{"formula": "tetragonal Nb2FeB2 (niobium iron boride)", "sg": "P4/mbm, #127", "xc": "GAM", "density of states N(E) averaged over approximately EF ± 0.4 eV [states/eV per atom]": 0.394, "spin polarization near the Fermi level [%]": 3.88, "max. atomic spin moment ms [μB]": 2.337}
{"formula": "tetragonal CdRaSbF", "sg": "P4/nmm, #129", "case": "neutral F monovacancy (VF), 32-atom supercell", "xc": "DD-RSH-CAM", "remark": "doubtful", "total magnetic moment per cell [μB]": 1}
{"formula": "orthorhombic Si2CGe", "sg": "Fmm2, #42", "case": "(110) surface, 13.0 Å slab", "xc": "BEEF-vdW", "CBM depth below vacuum [eV]": 4.63}
{"formula": "cubic Ti-Mn-Ir-Zn compound TiMnIrZn", "sg": "F-43m, #216", "case": "(110) surface, 4.2 Å slab", "xc": "mBEEF", "remark": "doubtful: it includes the strain energy of another functional's geometry", "specific surface energy [J m-2]": 1.70}